Simulation summary

Formula & Space group & System & Functional & Remark & Electron affinity χ [eV] & expt. \\
\hline
LaZnPO(102) surface & P4/nmm, #129 & ZnO-terminated, with P beneath, from the bulk band edges & r2SCAN & - & 3.12 & - \\
RbNaO(001) surface & P4/nmm, #129 & Rb-terminated, with O beneath, from the bulk band edges & r2SCAN & The ionisation energy lies outside the usual range, so it may be wrong & -1.30 & - \\
TiP2S6 & Fdd2 & (100) surface, ending in half a plane of S over S, P, 2 S, Ti, half a plane of S and S, from the bulk band edges & r2SCAN & - & 5.12 & - \\
K₃DyAs₂S₈(110) surface & C2/c, #15 & K-terminated, with As beneath, from the bulk band edges & HSE06 & 4f levels left out & 3.39 & - \\
HgCd₂SeS₂(100) surface & Cmc2₁, #36 & CdS-terminated, with CdS beneath, from the bulk band edges & HSE06 & - & 5.02 & - \\
Rb₂BiMoO₄(PO₄) & Ibca, #73 & (101) surface plane, terminated by half a plane of O, with O, half a plane of O and Rb beneath, from the bulk band edges & r2SCAN & - & 2.83 & - \\
Ag₂MgSnSe₄(001) surface & I4̄, #82 & terminated by half a plane of AgMg, with 2 Se beneath, from the bulk band edges & HSE06 & - & 5.21 & - \\
CoAuF₆(010) surface & P1̄, #2 & F-terminated, with F and F beneath, from the bulk band edges & r2SCAN+U+rVV10 & - & 7.41 & - \\
polar orthorhombic zirconium dioxide(010) surface & - & O-terminated, with Zr, O and O beneath, from the bulk band edges & r2SCAN & - & 3.24 & ZrO2 (phase not stated): electron affinity = 2.5 eV \\
YPSe₃S(011) surface & P1̄, #2 & Se-terminated, with S beneath, from the bulk band edges & r2SCAN+rVV10 & - & 4.45 & - \\
Cu₃VTe₃S(022̄1) surface & R3m, #160 & Cu-terminated, with 2 Cu beneath, from the bulk band edges & HSE06 & - & 4.78 & - \\
V₂O₅ (vanadium(V) oxide) & Pnma, #62 & (103) surface plane, terminated by 2 O (out of VO₂), with O (out of VO₂), O, O, V, V, VO (out of VO₂), V (out of VO₂) and 2 O beneath, from the bulk band edges & r2SCAN+rVV10 & - & 6.50 & V2O5 (Pmmn): electron affinity = 6.46 eV \\
Zn₂HfO₄(201) surface & C2/m, #12 & terminated by half a plane of O, with half a plane of Hf, half a plane of O and Zn beneath, from the bulk band edges & HSE06 & - & 2.19 & - \\
tolovkite (IrSbS) & P2₁3, #198 & (100) surface plane, SbS-terminated, with Ir beneath, from the bulk band edges & r2SCAN & - & 3.89 & - \\
Ti₃Sn₂O₁₀(100) surface & Cmm2, #35 & terminated by 5 O, with Ti₆Sn₄O₁₀ beneath, from the bulk band edges & r2SCAN & - & 5.61 & - \\
CaLu₂O₄(001) surface & Pnma, #62 & O-terminated, with O and Ca beneath, from the bulk band edges & HSE06 & - & 1.33 & - \\
Ag₂F₅(11̄0) surface & P1̄, #2 & Ag-terminated, with 2 F beneath, from the bulk band edges & HSE06 & - & 7.34 & - \\
Ag₂CuFeF₇(111̄) surface & C2/c, #15 & terminated by Ag (out of Ag₃Fe), with F and F beneath, from the bulk band edges & r2SCAN+U & - & 5.23 & - \\
Cu₂AlBS₄(101) surface & I4̄, #82 & Cu-terminated, with S beneath, from the bulk band edges & r2SCAN & - & 3.22 & - \\
NiSeO₄ (nickel selenate) & Cmcm, #63 & (112) surface plane, O-terminated, with O beneath, from the bulk band edges & r2SCAN+U & - & 5.22 & - \\
BaSb₂O₆ (barium antimonate) & P3̄1m, #162 & (101̄1) surface plane, terminated by 2 O, with Sb beneath, from the bulk band edges & HSE06 & - & 3.67 & - \\
chalcopyrite magnesium germanium phosphide(101) surface & - & terminated by half a plane of P, with Mg beneath, from the bulk band edges & HSE06 & - & 3.01 & - \\
La3BiO7 & Cmcm & (001) surface, ending in half a plane of LaBi over 2 O, from the bulk band edges & r2SCAN & - & 3.50 & - \\
KCrV₂O₇(100) surface & P2/c, #13 & terminated by half a plane of K, with O beneath, from the bulk band edges & r2SCAN+U & - & 2.56 & - \\